Ru$_{6}$Ga$_{5}$Al in Pmmm, no. 47, substitutional Cu on the Ru site (next to 8 Ga), 16.7% Cu substitution by revPBE (remark: doubtful) -> density of states within about 0.4 eV of the Fermi energy 0.503 states/eV per atom
ordered W$_{0.75}$Mo$_{0.25}$S$_{0.5}$Se$_{1.5}$ in P3m1, no. 156, substitutional I on the S site (next to 3 Mo), 1 out of 6 by PBE+D3(BJ) (remark: doubtful) -> cell spin magnetic moment 0.471 μ_B, maximum site-projected spin moment 0.098 μ_B
BaPbLaPO$_{6}$ in F$\bar{4}$3m, no. 216 by RPBE -> calculated band gap E$_{g}$ 2.73 eV
ordered Hf$_{0.5}$Zr$_{0.25}$Ti$_{0.25}$NBr in Fmm2, no. 42, isolated sheet, 2 ML by PBE+D3(BJ) (remark: doubtful) -> E$_{vac}$ − E$_{VBM}$ 6.38 eV